Calculations on NbW2Mo2S10 (space group Cm) with HSE06+D3(BJ) yield a density of states within about 0.4 eV of the Fermi energy of 0.169 states/eV per atom.
With HSE06, we obtain for PtAg8 (space group I4/mmm, #139) a density of states within about 0.4 eV of the Fermi energy of 0.218 states/eV per atom.
With PBEsol, we obtain for the Ga_Si defect in β-zirconium monosilicide (site fraction 1/12) a density of states within about 0.4 eV of the Fermi energy of 0.317 states/eV per atom.
With r2SCAN+SOC, we obtain for In2Ga3Sb5 (space group F222, #22) a density of states within about 0.4 eV of the Fermi energy of 0.384 states/eV per atom.